Fe2 O5 P1 (C2/c, No. 15), transition: Néel
functional: r2SCAN+U fit to orders
remark: from a doubtful fit
Weiss constant from a fit to ordered spin states: 125 K

Cr1 Ge2 O6 (Fdd2, No. 43), transition: Curie
functional: r2SCAN+U fit to orders
Weiss constant from a fit to ordered spin states: 228 K

Co2 O7 V2 (Fdd2, No. 43), transition: Néel
functional: r2SCAN+U fit to orders
Weiss constant from a fit to ordered spin states: 23 K